DFT results

The band of the antisymmetric Si-O stretch of O bonded to two Si (one mode per cell) at the reacting site before the step O-SiMe3* + AlMe2(OiPr) → O-AlMe(OiPr)* + SiMe4 (earlier: SiMe3(NMe2) binds at O-H and loses NMe2 as HNMe2) on α-cristobalite SiO2(101) with 4.9 single silanols per nm² (1.6 nm² cell) was studied in r²SCAN+rVV10, where its mean bond distance of the stretching bonds equals 1.626 angstrom and its axial component of the bond's Cartesian interatomic force constant equals 25.6 eV/Å².
Within PBEsol, the band of the symmetric C-H stretch of CH2 bonded to C and N (mixed with the C-H stretch of CH3 bonded to N; one mode per cell) at the reacting site after the step N-Hf(NH2)(NEtMe)2* + NH3 → N-Hf(NH2)2(NEtMe)* + HNEtMe (earlier: Hf(NEtMe)4 binds at N-H and loses NEtMe as HNEtMe, then NH3 replaces the grafted group's NEtMe with NH2, releasing HNEtMe) on β-Si₃N₄(0001) with NH₂ and NH coverages of 6.0 and 6.0 nm⁻² (1.5 nm² cell) (remark: the product may have lower forms) is found to have a mean bond distance of the stretching bonds of 1.118 angstrom.
The band of the C-H stretch of CH3 bonded to N (the 4th highest in wavenumber of 4 such; one mode per cell) at the reacting site after the step Hf(NMe2)4 → Hf(NMe2)3* + NMe2* on O/Ru(0001) at θ = 1/4 ML, hcp hollow sites, (2×2) (1.0 nm² cell) was studied in PBEsol (remark: the product may have lower forms), where its mean bond distance of the stretching bonds equals 1.140 angstrom.
The band of the N-C stretch of CH2 bonded to C and N (mixed with the C-C stretch of CH3 bonded to C; the lower in wavenumber of 2 such; one mode per cell) at the reacting site after the step Ge-H* + Hf(NEtMe)4 → Ge-NEtMe* + HfH(NEtMe)3 on (2×1)-reconstructed Ge(100) surface with each dimer atom capped by a single H (1.3 nm² cell) was studied in PBEsol (remark: the product may have lower forms), where its mean bond distance of the stretching bonds equals 1.455 angstrom.